Calculated properties

Within HSE06, N2RhSr2 [I4/mmm] is found to have a theoretical bandgap of 0.0 eV.
Co19O32Zn5 [R3m] was studied in HSE06, where its theoretical bandgap equals 3.5 eV.
Co3Ni2Pd [C2/m] was studied in r²SCAN, where its theoretical bandgap equals 0.0 eV.
Within r2SCAN+rVV10, AgMnP2Se6 [C2] is found to have a theoretical bandgap of 0.0 eV.
Within r2SCAN+rVV10, Cl15PtZr6 [Im-3m] is found to have a theoretical bandgap of 0.0 eV.
Cu2ScSn2Y [P3m1] was studied in HSE06, where its theoretical bandgap equals 0.0 eV.
Within HSE06, CoGeTe [Pbca] is found to have a theoretical bandgap of 0.8 eV. As measured, CoGeTe (Pbca) has a band gap of 0.6 eV (orthorhombic, approximate).
Pd4Ti3Zn2 [C2/m] was studied in r²SCAN, where its theoretical bandgap equals 0.0 eV.
Within HSE06, CuSe2 [Pnnm] is found to have a theoretical bandgap of 0.0 eV. As measured, CuSe2 (phase not stated) has a band gap of 0 eV (a metal, no gap).
Within HSE06, CaFeMnP2 [I-4m2] is found to have a theoretical bandgap of 0.0 eV.
Within r²SCAN, CrCoRuGe [F-43m] is found to have a theoretical bandgap of 0.0 eV.
RbKGa3 [I4/mmm] was studied in HSE06, where its theoretical bandgap equals 0.6 eV.
Within HSE06, LiTbGe [P-62m] (remark: 4f levels left out) is found to have a theoretical bandgap of 0.0 eV.
Tl2CuCrBr6 [Fm-3m] was studied in HSE06, where its theoretical bandgap equals 1.6 eV.
Within HSE06, Y6GeC2Se3 [C2/m] is found to have a theoretical bandgap of 0.0 eV.
AmBr6Fr2Li [Fm-3m] was studied in HSE06, where its theoretical bandgap equals 2.4 eV.
Within HSE06, AlBa2O6Ta [Fm-3m] is found to have a theoretical bandgap of 5.2 eV.
Cr2Si2Y [I4/mmm] was studied in r²SCAN, where its theoretical bandgap equals 0.0 eV.
Within HSE06, RbLiOs2O8 [C2/m] is found to have a theoretical bandgap of 1.7 eV.
Within r²SCAN, O7Rh2Sr3 [I4/mmm] is found to have a theoretical bandgap of 0.0 eV.
Cs2UNb3O12 [R-3m] was studied in HSE06, where its theoretical bandgap equals 0.1 eV.
Within r2SCAN+rVV10, MnS5Ta2 [Cmcm] is found to have a theoretical bandgap of 0.0 eV.
BiF6La [Amm2] was studied in r²SCAN, where its theoretical bandgap equals 5.6 eV.
Br8CdCo2K [P1] was studied in HSE06, where its theoretical bandgap equals 0.0 eV.